Computed values

- amorphous form of InGaZnO4, O atom (neighbours Ga at 1.81 Å (which has 4 O), In at 2.06 Å (5 O), In at 2.14 Å (5 O); 2.72 Å from the defect) at interstitial H (charge -1; as H on metal; nearest metals In at 1.8 Å, In at 2.0 Å, Ga at 3.0 Å, Ga at 3.0 Å and In at 3.1 Å): r2SCAN ΔSCF (remark: not checked against measurements; a learned potential made the glass; usually not the lowest form at this charge; includes a lasting rearrangement of the glass; without the cell's charged background, about 0.2 eV higher per unit of positive charge) core-level O 1s binding-energy shift (relative to its element's mean in the defect-free film) -0.38 eV
- α-Al2O3 (space group R-3c, rhombohedral), P_O, charge +1, atom: O with 1 P at 1.84 Å and 3 Al at 1.92 to 2.09 Å, 1.8 Å from the defect: HSE06 ΔSCF on r2SCAN geometries (remark: such values missed their lab check) core-level O 1s binding-energy shift (relative to the perfect crystal) 1.44 eV
- hydroxylated (-111) surface of monoclinic HfO2 with 2.3 terminal and 2.3 bridging OH groups per nm², O atom (in C9H24HfN3O3; bonded to O and C, and to Hf of the surface) of the adsorbed product of the step O-Hf(NEtMe)3* + O3 → O-Hf(NEtMe)2(NMeCHMe-OOOH)* (earlier: Hf(NEtMe)4 binds at O-H and loses NEtMe as HNEtMe), adsorbate coverage of 0.76 per nm²: PBEsol ΔSCF on r2SCAN+rVV10 geometries (remark: not checked against measurements; the product may have lower forms; less sure, as electrons probably drifted into a level that the hole pulls down) core-level O 1s binding-energy shift (relative to O bonded to O in gaseous O3) -3.49 eV
- low quartz (SiO2), Sb_Si, charge -1, atom: O with 1 Si at 1.58 Å and 1 Sb at 2.08 Å, 2.1 Å from the defect: HSE06 ΔSCF on r2SCAN geometries (remark: such values missed their lab check) core-level O 1s binding-energy shift (relative to the perfect crystal) -3.20 eV
- (110) silicon with a nitrided SiO2 dielectric, O atom (bonded to 2 Si at 1.59 to 1.60 Å with an angle of 147°; 5.8 Å into the amorphous SiO2 from the interface) in a stack: r2SCAN ΔSCF on HSE06 geometries (remark: atoms' shifts narrowly missed their lab check; one small model of the interface) core-level O 1s binding-energy shift (relative to the mean line inside the amorphous SiO2) -0.09 eV
- amorphous In-Ga-Zn oxide (In:Ga:Zn = 1:3:2), O atom (neighbours Ga at 1.86 Å (which has 4 O), Ga at 1.88 Å (4 O), Ga at 2.20 Å (4 O); 2.91 Å from the defect) at an O vacancy holding one H (charge +1; as H on metal; the missing O was bonded to 1 In, 1 Ga and 1 Zn; nearest metals Zn at 1.7 Å, Ga at 2.0 Å, In at 2.6 Å, Ga at 3.1 Å and Ga at 3.2 Å): HSE06 ΔSCF on r2SCAN geometries (remark: not checked against measurements; a learned potential made the glass; without the cell's charged background, about 0.2 eV higher per unit of positive charge) core-level O 1s binding-energy shift (relative to its element's mean in the defect-free film) 0.20 eV
- adsorbate-free β-Ga2O3(010), O atom (in C2H3O2; bonded to C, and to Ga of the surface; one of 2 alike) of reacted acetic acid (split into C2H3O2 (on Ga) and H (on O)), adsorbate coverage of 0.73 per nm²: r2SCAN ΔSCF on r2SCAN+rVV10 geometries (remark: not checked against measurements; the surface is metastable, as it has a lower form; other products may be lower) core-level O 1s binding-energy shift (relative to O bonded to C in gaseous AcOH) 0.38 eV, initial-state part of the O 1s shift (relative to O bonded to C in gaseous AcOH) 2.03 eV, final-state (screening) part of the O 1s shift (relative to O bonded to C in gaseous AcOH) -1.65 eV
- (2×1)-reconstructed Si(100) surface with one Si–OH and one Si–H per dimer, all Si–OH on the same side of the row, O atom (in CO; bonded to C) of reacted CO (inserted into a surface Si-Si bond), adsorbate coverage of 0.85 per nm²: r2SCAN ΔSCF on r2SCAN+rVV10 geometries (remark: not checked against measurements; other products may be lower; less sure, as electrons probably drifted into a level that the hole pulls down) core-level O 1s binding-energy shift (relative to O bonded to C in gaseous CO) -7.31 eV, final-state (screening) part of the O 1s shift (relative to O bonded to C in gaseous CO) -4.85 eV
- amorphous SiO2 with a monoclinic ZrO2(001) overlayer, mean line of the regular O atoms inside the amorphous SiO2 in a stack: HSE06 ΔSCF (remark: one small model of the interface; includes this model's interface dipole) core-level O 1s binding-energy shift (relative to the mean line inside the monoclinic ZrO2) 2.00 eV
- a-InGaZnO (In:Ga:Zn = 3:1:2), O atom (neighbours Zn at 1.94 Å (which has 3 O), Zn at 1.97 Å (4 O), Zn at 1.99 Å (4 O), Zn at 2.00 Å (4 O); 3.18 Å from the defect) at an O vacancy (charge 0; the missing O was bonded to 1 In, 1 Ga and 2 Zn; nearest metals Ga at 1.8 Å, Zn at 1.9 Å, Zn at 2.4 Å, In at 2.5 Å and In at 3.4 Å): HSE06 ΔSCF on r2SCAN geometries (remark: not checked against measurements; a learned potential made the glass) core-level O 1s binding-energy shift (relative to its element's mean in the defect-free film) 0.20 eV
- tetragonal HfSiO4 (space group I4_1/amd, tetragonal), Sb_Hf, charge -1, atom: O with 1 Si at 1.61 Å, 1 Hf at 2.16 Å and 1 Sb at 2.24 Å, 2.2 Å from the defect: HSE06 ΔSCF on r2SCAN geometries (remark: such values missed their lab check) core-level O 1s binding-energy shift (relative to the perfect crystal) -0.77 eV
- m-ZrO2, Mg_Zr, charge 0, atom: O with 1 O at 1.49 Å, 1 Mg at 2.06 Å and 1 Zr at 2.22 Å, 2.1 Å from the defect: r2SCAN ΔSCF (remark: such values missed their lab check) core-level O 1s binding-energy shift (relative to the same site in the perfect crystal) 2.18 eV, core-level O 1s binding-energy shift (relative to the mean over O's sites in the perfect crystal) 1.96 eV, initial-state part of the O 1s shift (relative to the same site in the perfect crystal) 1.89 eV, final-state (screening) part of the O 1s shift (relative to the same site in the perfect crystal) 0.29 eV
- a-InGaZnO (In:Ga:Zn = 3:1:1), O atom (neighbours Zn at 1.96 Å (which has 4 O), Zn at 1.98 Å (5 O), Zn at 2.11 Å (4 O), In at 2.14 Å (5 O); 2.5 Å from the defect) at interstitial H (charge -1; as H on metal; nearest metals Ga at 1.7 Å, In at 1.8 Å, Zn at 2.7 Å, In at 3.2 Å and In at 3.3 Å): LAK ΔSCF on r2SCAN geometries (remark: not checked against measurements; a learned potential made the glass; usually not the lowest form at this charge; without the cell's charged background, about 0.2 eV higher per unit of positive charge) core-level O 1s binding-energy shift (relative to its element's mean in the defect-free film) -0.69 eV
- orthorhombic HfO2(100) on amorphous Al2O3, O atom (bonded to 2 Al at 1.67 to 1.68 Å with an angle of 159°; 2.4 Å into the amorphous Al2O3 from the interface) in a stack: HSE06 ΔSCF (remark: atoms' shifts narrowly missed their lab check; one small model of the interface; the band offset between the layers probably has the wrong sign) core-level O 1s binding-energy shift (relative to the mean line inside the orthorhombic HfO2) -0.45 eV
- bare NiSi(010), in the setting Pnma, whose b is the shortest axis, O atom (bonded to C, and to Si of the surface; accepting an H bond from O) of intact adsorbed hexafluoroacetylacetone (enol), coverage 0.89 per nm²: RPBE ΔSCF on r2SCAN+rVV10 geometries (remark: not checked against measurements; the thin slab distorts; the surface is metastable, as it has a lower form) core-level O 1s binding-energy shift (relative to O bonded to C in gaseous Hhfac, after adding the adsorbate-free surface's work function) -1.89 eV
- adsorbate-free Ru(0001), O atom (bonded to C, and to Ru of the surface; one of 2 alike) of intact adsorbed CO2, adsorbate coverage of 0.99 per nm²: PBEsol ΔSCF on r2SCAN+rVV10 geometries (remark: not checked against measurements) core-level O 1s binding-energy shift (relative to O bonded to C in gaseous CO2, after adding the adsorbate-free surface's work function) -5.81 eV
- amorphous gallium-zinc oxide (1:1 Ga:Zn), O atom (neighbours Ga at 1.88 Å (which has 3 O), Ga at 1.92 Å (5 O), Zn at 1.99 Å (4 O); 1.79 Å from the defect) at an O vacancy holding one H (charge -1; as H on metal; the missing O was bonded to 2 Ga and 2 Zn; nearest metals Ga at 1.3 Å, Zn at 1.8 Å, Zn at 2.1 Å, Zn at 3.2 Å and Zn at 3.4 Å): HSE06 ΔSCF on r2SCAN geometries (remark: not checked against measurements; a learned potential made the glass; metals trap two of the electrons, and in HSE06 such forms are almost never as stable as charge +1; without the cell's charged background, about 0.2 eV higher per unit of positive charge) core-level O 1s binding-energy shift (relative to its element's mean in the defect-free film) -1.22 eV
- Al2O3 on Ge(001), O atom (bonded to 2 Al at 1.69 to 1.72 Å with an angle of 130°; 0.9 Å into the amorphous Al2O3 from the interface) in a stack: PBEsol ΔSCF on HSE06 geometries (remark: atoms' shifts narrowly missed their lab check; one small model of the interface) core-level O 1s binding-energy shift (relative to the mean line inside the amorphous Al2O3) -1.74 eV, initial-state part of the O 1s shift (relative to the mean line inside the amorphous Al2O3) -1.24 eV, final-state (screening) part of the O 1s shift (relative to the mean line inside the amorphous Al2O3) -0.50 eV